Calculated properties

Calculations on V_O filled by one H in low-density amorphous InGaZnO₄ (mass density 5.53 g/cm³) (H attached to In at a distance of 1.69 Å, q = -1, no O closer to H than the one at 2.50 Å) with r2SCAN (remark: a learned potential made the glass; this method's wavenumbers just missed their lab check) yield a highest harmonic wavenumber of H of 1876 cm-1 and a Bader charge on H of -0.26 e.